Cu1 Ga1 Pd14 (space group Amm2, no. 38) by DFT-r2SCAN → dNN(Pd–Cu) 2.65 Å, dNN(Pd–Ga) 2.65 Å, shortest Pd–Pd distance 2.72 Å
CoPdPt2O6 (space group Cmmm) by r²SCAN+U → hole eff. mass (c direction) 0.51 m_0, b-axis hole mass mh,b 13 m_0, hole eff. mass (a direction) 20 m_0
Cl1 Mo1 O4 Sm1 (space group C2/m, no. 12) by DFT-r2SCAN → mean Bader charge on samarium atoms 2.29 e, mean Bader charge on molybdenum atoms 2.76 e, mean Bader charge on oxygen atoms -1.08 e, mean Bader charge on chlorine atoms -0.74 e
Ni5 Si3 (space group I4cm, no. 108) by DFT-r2SCAN → average Bader volume per Ni atom 11.5 Å³, average Bader volume per Si atom 11.0 Å³
Pb3 Te1 Zr5 (space group P6₃/mcm, no. 193) by DFT-r2SCAN → Zr 4d partial density of states at the Fermi level per eV per Zr atom 0.45, Pb 6s partial density of states at the Fermi level per eV per Pb atom 0.002, Pb 6p partial density of states at the Fermi level per eV per Pb atom 0.043, Te 5s partial density of states at the Fermi level per eV per Te atom 0.002, Te 5p partial density of states at the Fermi level per eV per Te atom 0.080
MgCu3Zn3 (space group P63/m) by DFT-r2SCAN → theoretical band gap 0.0 eV
Ga2 S2 Se1 (space group I4₁md, no. 109) by r²SCAN+rVV10 shifted to the HSE06 gap → direct-transition absorption onset at α = 1 × 10⁴ cm⁻¹ 3.55 eV, theoretical onset energy in excess of the band gap Eg 0.04 eV, direct-transition absorption onset at α = 10 × 10⁴ cm⁻¹ 4.09 eV, direct absorption coefficient at 589 nm 0.00 per μm, maximum theoretical PV efficiency for a 0.5-micrometer-thick absorber (direct absorption only) 1.0 %
Na6ZnSn2 (space group C2/m) by DFT-r2SCAN → Zn-site Vzz -11.4 ×10²¹ V/m², η of the EFG at Zn 0.06, abs(CQ) for Zn 33.5 MHz, max. NQR freq. (Zn) 10.0 MHz, Sn-site Vzz -3.23 ×10²¹ V/m², η of the EFG at Sn 0.25
MgTi2Pd4Zn (space group R-3m) by DFT-r2SCAN → abs(CQ) for Ti 1.49 MHz, max. NQR freq. (Ti) 0.319 MHz, Zn-site Vzz -0.17 ×10²¹ V/m², η of the EFG at Zn 0.00, abs(CQ) for Zn 0.497 MHz, max. NQR freq. (Zn) 0.149 MHz
P1 Sc1 (space group P6₃/mmc, no. 194) by DFT-r2SCAN → absorption cross section per particle volume (C_abs/V) for a small sphere immersed in water, 400 to 700 nm 12 μm²/μm³, absorption cross section per particle volume (C_abs/V) for a small sphere immersed in water, 700 to 1350 nm 4.0 μm²/μm³
Au1 Na3 O6 Zn2 (space group C2/m, no. 12) by DFT-HSE06 → theoretical band gap 3.2 eV
Pd9 Sb2 Te1 (space group P4/mmm, no. 123) by DFT-r2SCAN → L* value 83, CIELAB a* (+ red, − green) 1, b* 2, C* value in CIELAB color space 2
F4 Mg1 Tl2 (space group I4/mmm, no. 139) by DFT-r2SCAN → n-type DOS effective mass 1.2 m_0, electron effective density of states (Nc) at 300 K 3.4e+19 cm^-3, E_CB2 − E_CB1 0.49 eV, valence-band hole effective mass 1.3 m_0, DOS effective mass m*_DOS (holes) 4.9 m_0, valence band effective density of states Nv at 300 K 2.8e+20 cm^-3
Cs1 Cu1 S4 (space group P2₁2₁2₁, no. 19) by r²SCAN + SOC → bandgap (r2SCAN, SOC included) 1.97 eV
Cs3 I8 Pb1 Tl3 (space group R3̄m, no. 166) by r²SCAN+rVV10 → mean Bader charge on cesium atoms 0.81 e, mean Bader charge on thallium atoms 0.61 e, mean Bader charge on lead atoms 1.03 e, mean Bader charge on iodine atoms -0.66 e
SrV3O7 (space group Pmmn) by r²SCAN+U → electron effective mass along [100] 5.2 m_0, electron effective mass me* along the c direction 14 m_0, electron effective mass along the b axis 28 m_0